compound	space group	functional	formation energy from the elements [eV atom⁻¹]
Na2TaNbO6	R3	vdW-DF-C09	-2.90